Calculated properties

formula & symmetry & system & functional & remark & result & observed \\
\hline
Mg$_{2}$PdZn & Fm-3m, #225 & - & r2SCAN & - & electronic DOS in a window of about ±0.2 eV centered on the Fermi energy 0.289 states/eV per atom; average band velocity magnitude at E$_{F}$ 11.67 10⁵ m/s & - \\
Ac & Fm-3m & (110) surface, 7.8 Å film & r2SCAN & doubtful & electronic DOS in a window of about ±0.2 eV centered on the Fermi energy 1.656 states/eV per atom & - \\
Al$_{3}$Cu$_{2}$Ir & Cmmm, #65 & - & r2SCAN & - & electronic DOS in a window of about ±0.2 eV centered on the Fermi energy 0.221 states/eV per atom & - \\
fluorite-type Al$_{2}$Cu & - & (1 1 0) surface, 10.1 Å film & rev-vdW-DF2 & - & electronic DOS in a window of about ±0.2 eV centered on the Fermi energy 0.337 states/eV per atom & - \\
HgNa$_{2}$Sn & F-43m, #216 & (1 1 0) surface, 7.6 Å film & PBE & - & electronic DOS in a window of about ±0.2 eV centered on the Fermi energy 0.323 states/eV per atom & - \\
hcp Y & P63/mmc & - & rev-vdW-DF2 & - & electronic DOS in a window of about ±0.2 eV centered on the Fermi energy 1.951 states/eV per atom; average band velocity magnitude at E$_{F}$ 2.578 10⁵ m/s & - \\
AlGaIrRu & P4mm, #99 & (1 1 0) surface, 4.2 Å film & MS2 & - & electronic DOS in a window of about ±0.2 eV centered on the Fermi energy 1.023 states/eV per atom & - \\
Cu2SnBi & P-6m2 & (11-20) surface, 6.4 Å film & optB88-vdW & doubtful & electronic DOS in a window of about ±0.2 eV centered on the Fermi energy 0.521 states/eV per atom & - \\
NbScSi$_{2}$ & Pmc2$_{1}$, #26 & - & PBE & - & electronic DOS in a window of about ±0.2 eV centered on the Fermi energy 0.266 states/eV per atom & - \\
HfZr & R-3m & - & PBEsol & - & electronic DOS in a window of about ±0.2 eV centered on the Fermi energy 1.534 states/eV per atom; average band velocity magnitude at E$_{F}$ 4.426 10⁵ m/s & - \\
WMoN2 & P3m1 & - & r2SCAN & - & electronic DOS in a window of about ±0.2 eV centered on the Fermi energy 0.303 states/eV per atom & - \\
Se$_{6}$Sn$_{2}$Ti & R-3, #148 & ultrathin sheet, 1 layer & PBE & - & electronic DOS in a window of about ±0.2 eV centered on the Fermi energy 0.344 states/eV per atom & - \\
PdAuSn8 & C222 & (010) surface, 5.8 Å film & LDA & - & electronic DOS in a window of about ±0.2 eV centered on the Fermi energy 0.188 states/eV per atom & - \\
TiMoN2 & P-3m1 & (10-10) surface, 4.9 Å film & PBEsol & - & electronic DOS in a window of about ±0.2 eV centered on the Fermi energy 0.523 states/eV per atom & - \\
In2CO & R3m & - & PBEsol & - & electronic DOS in a window of about ±0.2 eV centered on the Fermi energy 0.213 states/eV per atom & - \\
CrFe$_{2}$NiTi$_{4}$ & R3m, #160 & (11-20) surface, 8.5 Å film & PBE & doubtful & electronic DOS in a window of about ±0.2 eV centered on the Fermi energy 1.203 states/eV per atom & - \\
LaAl4 & I4/mmm & (100) surface, 8.7 Å film & WC & doubtful & electronic DOS in a window of about ±0.2 eV centered on the Fermi energy 0.433 states/eV per atom & - \\
NbAl & P-6m2 & (11-20) surface, 8.8 Å film & PBE & doubtful & electronic DOS in a window of about ±0.2 eV centered on the Fermi energy 0.872 states/eV per atom & - \\
NiAs-type vanadium phosphide & - & (10-10) surface, 8.0 Å film & PBE & - & electronic DOS in a window of about ±0.2 eV centered on the Fermi energy 0.912 states/eV per atom & - \\
SSeTa & R3m, #160 & - & LDA & - & electronic DOS in a window of about ±0.2 eV centered on the Fermi energy 0.583 states/eV per atom & - \\
GeNi$_{2}$Si & Pmc2$_{1}$, #26 & (0 1 0) surface, 5.6 Å film & r2SCAN & - & electronic DOS in a window of about ±0.2 eV centered on the Fermi energy 0.616 states/eV per atom & - \\
SnCu & - & (10-10) film, about 11 Å thick, with Ti for the outermost Sn & PBEsol & doubtful & electronic DOS in a window of about ±0.2 eV centered on the Fermi energy 0.432 states/eV per atom & - \\
CrCS & Pmn21 & - & r2SCAN & doubtful: the cell's symmetry or starting geometry may have kept it from a lower structure & electronic DOS in a window of about ±0.2 eV centered on the Fermi energy 0.594 states/eV per atom & - \\
B2 RuSc & - & (1 1 0) surface, 18.2 Å film & PBEsol & - & electronic DOS in a window of about ±0.2 eV centered on the Fermi energy 0.986 states/eV per atom & - \\
MoNi & P4/mmm, #123 & (1 1 0) surface, 9.2 Å film & rSCAN & - & electronic DOS in a window of about ±0.2 eV centered on the Fermi energy 0.922 states/eV per atom & - \\
CoPtSi$_{2}$ & Pmn2$_{1}$, #31 & - & r2SCAN & - & electronic DOS in a window of about ±0.2 eV centered on the Fermi energy 0.166 states/eV per atom & - \\
CHf$_{2}$N & R-3m, #166 & (11-20) surface, 4.8 Å film & PBEsol & - & electronic DOS in a window of about ±0.2 eV centered on the Fermi energy 0.512 states/eV per atom & - \\
Se$_{4}$SnV & P2/m, #10 & ultrathin sheet, 2 layers & PBE+D3(BJ) & - & electronic DOS in a window of about ±0.2 eV centered on the Fermi energy 0.485 states/eV per atom; DOS spin polarization near E$_{F}$ 56.49 %; maximum local spin moment 0.959 μB & - \\
IrO$_{4}$Ti & Cmmm, #65 & - & PBEsol & - & electronic DOS in a window of about ±0.2 eV centered on the Fermi energy 0.370 states/eV per atom & - \\
bcc iron & - & - & r²SCAN+rVV10 & - & electronic DOS in a window of about ±0.2 eV centered on the Fermi energy 0.724 states/eV per atom; average band velocity magnitude at E$_{F}$ 4.434 10⁵ m/s; DOS spin polarization near E$_{F}$ -66.37 %; maximum local spin moment 2.646 μB & ordered moment = 2.2 μB (bcc, for Fe, 0 K, neutron diffraction) \\
WMo2 & Fmmm & (001) surface, 20.0 Å film & PBEsol & - & electronic DOS in a window of about ±0.2 eV centered on the Fermi energy 0.714 states/eV per atom & - \\
PdSn$_{4}$ & Ccce, #68 & - & r2SCAN & - & electronic DOS in a window of about ±0.2 eV centered on the Fermi energy 0.317 states/eV per atom & - \\